Simulation summary

Q: What does PBEsol ΔSCF on r²SCAN+rVV10 geometries give for a surface Zr atom (bonded to 6 O, and to Cl of the adsorbate; 1.3 Å below the adsorbate-free surface's top heavy atom; one of 3 alike) beside reacted SOCl2 (split into ClOS (on O and Zr) and Cl (on Zr)) on bare monoclinic ZrO2(-111) (coverage 0.75 per nm²) (remark: its lab check passed, but had no case like this; its calibration, in a metal, may not carry over; other products may be lower; less sure for a transition metal in a compound)?
A: The Zr 3d5/2 core ionization energy (relative to the vacuum level of the surface with no adsorbate, calibrated using one experimental peak) is 186.48 eV.